Simulation summary

tetragonal Ga$_{6}$PdLa in No. 123 by r2SCAN meta-GGA → lanthanum phonon band centre 91 cm^-1, palladium phonon band centre 135 cm^-1, gallium phonon band centre 147 cm^-1
rhombohedral Ru$_{2}$SrO$_{8}$ in No. 148 by r2SCAN meta-GGA → average phonon wavenumber 336 cm^-1, first-moment Debye temperature 645 K, largest gap in the vibrational density of states (VDOS) 441 cm^-1, vibrational zero-point energy 62.5 meV atom⁻¹, constant-volume specific heat capacity at 298 K 0.510 kJ/(kg K)
Ti3TaN4 in Pm-3m by r2SCAN meta-GGA → titanium phonon band centre 222 cm^-1, tantalum phonon band centre 129 cm^-1, nitrogen phonon band centre 526 cm^-1
Sc2S3-type Lu$_{2}$Se$_{3}$ by r²SCAN+rVV10 → lutetium phonon band centre 103 cm^-1, selenium phonon band centre 148 cm^-1
monoclinic RhPtCa$_{2}$O$_{6}$ in No. 12 by r2SCAN meta-GGA → average phonon wavenumber 363 cm^-1, first-moment Debye temperature 697 K, largest gap in the vibrational density of states (VDOS) 7 cm^-1, vibrational zero-point energy 67.6 meV atom⁻¹, constant-volume specific heat capacity at 298 K 0.401 kJ/(kg K)
FeRuO4 in I41md by r²SCAN+U → iron phonon band centre 230 cm^-1, ruthenium phonon band centre 252 cm^-1, oxygen phonon band centre 451 cm^-1
NiTiTeO6 in P-31c, #163 by r²SCAN+U → nickel phonon band centre 177 cm^-1, titanium phonon band centre 310 cm^-1, tellurium phonon band centre 248 cm^-1, oxygen phonon band centre 477 cm^-1
orthorhombic RuB$_{2}$ by r2SCAN meta-GGA → ruthenium phonon band centre 222 cm^-1, boron phonon band centre 601 cm^-1
orthorhombic ordered Sr$_{0.75}$Ca$_{0.25}$Se in No. 65 by r²SCAN+rVV10 → strontium phonon band centre 121 cm^-1, calcium phonon band centre 160 cm^-1, selenium phonon band centre 125 cm^-1
monoclinic Zn$_{2}$P$_{2}$S$_{7}$ in No. 5 by r2SCAN meta-GGA → zinc phonon band centre 139 cm^-1, phosphorus phonon band centre 401 cm^-1, sulfur phonon band centre 257 cm^-1
rhombohedral RhAlF$_{6}$ in No. 148 by r2SCAN meta-GGA → aluminum phonon band centre 446 cm^-1, rhodium phonon band centre 264 cm^-1, fluorine phonon band centre 362 cm^-1
CuZnPtO4 in Imma by r2SCAN meta-GGA → copper phonon band centre 216 cm^-1, zinc phonon band centre 178 cm^-1, platinum phonon band centre 204 cm^-1, oxygen phonon band centre 483 cm^-1
orthorhombic In$_{3}$PS$_{3}$ in No. 31 by r²SCAN+rVV10 → indium phonon band centre 122 cm^-1, phosphorus phonon band centre 304 cm^-1, sulfur phonon band centre 235 cm^-1
β′-MoO$_{3}$ by r2SCAN meta-GGA → molybdenum phonon band centre 281 cm^-1, oxygen phonon band centre 448 cm^-1
MgGa2Te4 in R-3m by r²SCAN+rVV10 → average phonon wavenumber 133 cm^-1, first-moment Debye temperature 255 K, largest gap in the vibrational density of states (VDOS) 7 cm^-1, vibrational zero-point energy 24.7 meV atom⁻¹, constant-volume specific heat capacity at 298 K 0.248 kJ/(kg K)
triclinic KNdS$_{2}$O$_{8}$ in No. 2 by r2SCAN meta-GGA → potassium phonon band centre 135 cm^-1, neodymium phonon band centre 126 cm^-1, sulfur phonon band centre 688 cm^-1, oxygen phonon band centre 510 cm^-1
cubic IrNb$_{3}$ in No. 223 by r2SCAN meta-GGA → niobium phonon band centre 183 cm^-1, iridium phonon band centre 115 cm^-1
orthorhombic perovskite GaYO$_{3}$ by r2SCAN meta-GGA → yttrium phonon band centre 187 cm^-1, gallium phonon band centre 239 cm^-1, oxygen phonon band centre 434 cm^-1
cubic Tb$_{2}$O$_{3}$ in No. 206 by r2SCAN meta-GGA → terbium phonon band centre 148 cm^-1, oxygen phonon band centre 406 cm^-1
trigonal ordered HfSe$_{1.5}$S$_{0.5}$ in No. 164 by r²SCAN+rVV10 → hafnium phonon band centre 109 cm^-1, selenium phonon band centre 158 cm^-1, sulfur phonon band centre 256 cm^-1
Ba2CaCu3F14 in C2/c by r2SCAN meta-GGA → barium phonon band centre 90 cm^-1, calcium phonon band centre 218 cm^-1, copper phonon band centre 266 cm^-1, fluorine phonon band centre 282 cm^-1
monoclinic Zn$_{2}$TeO$_{5}$ in No. 15 by r2SCAN meta-GGA → zinc phonon band centre 169 cm^-1, tellurium phonon band centre 255 cm^-1, oxygen phonon band centre 457 cm^-1
monoclinic Cr$_{2}$Zn$_{2}$O$_{7}$ in No. 15 by r²SCAN+U → average phonon wavenumber 360 cm^-1, first-moment Debye temperature 691 K, largest gap in the vibrational density of states (VDOS) 42 cm^-1, vibrational zero-point energy 67.0 meV atom⁻¹, constant-volume specific heat capacity at 298 K 0.602 kJ/(kg K)
monoclinic Pu$_{2}$K$_{2}$O$_{7}$ in No. 15 by r2SCAN meta-GGA → potassium phonon band centre 121 cm^-1, plutonium phonon band centre 157 cm^-1, oxygen phonon band centre 357 cm^-1
Sr3GeO5 in P4/ncc by r2SCAN meta-GGA → strontium phonon band centre 137 cm^-1, germanium phonon band centre 304 cm^-1, oxygen phonon band centre 385 cm^-1
ScIn2AlO6 in R3 by r2SCAN meta-GGA → scandium phonon band centre 293 cm^-1, indium phonon band centre 172 cm^-1, aluminum phonon band centre 387 cm^-1, oxygen phonon band centre 450 cm^-1
trigonal V$_{5}$Tl$_{3}$O$_{14}$ in No. 157 by r2SCAN meta-GGA → thallium phonon band centre 42 cm^-1, vanadium phonon band centre 378 cm^-1, oxygen phonon band centre 414 cm^-1
ScAuGe in F-43m by r2SCAN meta-GGA → scandium phonon band centre 224 cm^-1, gold phonon band centre 99 cm^-1, germanium phonon band centre 160 cm^-1
tetragonal MgCs$_{2}$H$_{4}$ in No. 139 by r2SCAN meta-GGA → cesium phonon band centre 64 cm^-1, magnesium phonon band centre 214 cm^-1, hydrogen phonon band centre 770 cm^-1
monoclinic Ti$_{4}$YCa$_{3}$O$_{12}$ in No. 6 by r²SCAN+U → calcium phonon band centre 206 cm^-1, yttrium phonon band centre 165 cm^-1, titanium phonon band centre 297 cm^-1, oxygen phonon band centre 395 cm^-1
tetragonal Cu$_{2}$Ba$_{3}$O$_{4}$F$_{2}$ in No. 139 by r2SCAN meta-GGA → barium phonon band centre 111 cm^-1, copper phonon band centre 209 cm^-1, oxygen phonon band centre 338 cm^-1, fluorine phonon band centre 173 cm^-1
monoclinic Al$_{3}$AsTe$_{3}$ in No. 8 by r²SCAN+rVV10 → aluminum phonon band centre 283 cm^-1, arsenic phonon band centre 167 cm^-1, tellurium phonon band centre 103 cm^-1